Calculated properties

optB88-vdW on rev-vdW-DF2 geometries run on adsorbate-free Co(0001) surface, ordered monolayer of the phosphonic acid C7H9O3P (R-PO(OH)2 → RPO3H* + ½ H2, R = benzyl), surface density 3.81 molecules per nm², 2 in each cell (remark: not checked against measurements; uncertain by about 0.2 μB) finished: adsorption-induced change in the spin magnetic moment of the ferromagnetic slab = -0.1 μB per molecule
optB88-vdW on rev-vdW-DF2 geometries run on adsorbate-free Ni(111) surface, ordered monolayer of the carboxylic acid C12H24O3 (R-COOH → RCOO* + ½ H2, R = 11-hydroxyundecyl), surface density 4.81 molecules per nm², 1 in each cell (remark: not checked against measurements; uncertain by about 0.2 μB) finished: adsorption-induced change in the spin magnetic moment of the ferromagnetic slab = 0.2 μB per molecule